[r2SCAN molecular dynamics] α-quartz SiO2(0001) with 9.7 geminal silanols per nm², after adding 2.8 HF per nm², one impact of a neutral 50 eV Ar atom, incident along the normal, on a line that passes 1.49 Å from H 2.4 Å above the top and 1.65 Å from O 1.6 Å above the top, slab at 0 K (remark: not checked against measurements; the total energy wasn't well conserved; one trajectory, not a mean): kinetic energy of the H2O (loose before the impact) ejected from the front = 1.55 eV, rotational and vibrational kinetic energy of the H2O (loose before the impact) ejected from the front (as it comes clear) = 0.25 eV